DFT results

MoTi3V2N6 (space group Pmm2, #25)
functional: DFT (PBEsol)
E_form: -1.43 eV/atom

In2TeS (space group Fmmm)
functional: rSCAN
E_form: -0.44 eV/atom

RuIrCu4Al6 (space group P2/m, #10)
functional: DFT (LDA)
E_form: -0.28 eV/atom

Sc2GeSiO7 (space group C2/m, #12), C2/m site ordering, fraction of unlike pairs = 0%
functional: DFT (PBEsol)
E_form: -2.95 eV/atom

rock-salt YN (space group Fm-3m)
functional: DFT (PBE)
E_form: -1.73 eV/atom
experiment: formation enthalpy -71.5 kcal/mol (fcc, 298 K)

GeSc2Se2Te2 (space group Imm2)
functional: DFT (r2SCAN)
E_form: -1.12 eV/atom

ZrTa2W2Cr (space group C2/m, #12)
functional: PET-OMat-S (machine-learned potential)
E_form: 0.16 eV/atom

Fe4C (space group Pm-3m, #221), spin-polarized, FM
functional: DFT (PBE)
E_form: 0.12 eV/atom

Ta3Fe3C (space group Fd-3m, #227)
functional: DFT (PBE)
E_form: -0.34 eV/atom

Mg2AlVO6 (space group Cc)
functional: DFT (PBE)
E_form: -2.68 eV/atom

Cd2SSe (space group P4/nmm)
functional: DFT (LDA)
E_form: -0.51 eV/atom

CoNi3GeSi3 (space group Pm, #6)
functional: LAK
remark: doubtful: it includes the strain energy of another functional's geometry
E_form: -0.23 eV/atom

Cr2RuBC (space group Pnnm)
functional: DFT (PBE)
E_form: -0.04 eV/atom

RuCuAl (space group F-43m, #216)
functional: vdW-DF2
E_form: 0.10 eV/atom

Ba2ZrTiO6 (space group P4mm, #99)
functional: DFT (PBEsol)
remark: doubtful: it includes the strain energy of another functional's geometry
E_form: -3.28 eV/atom

ZrSSe (space group C2/m, #12)
functional: PBE+D3(BJ)
E_form: -1.51 eV/atom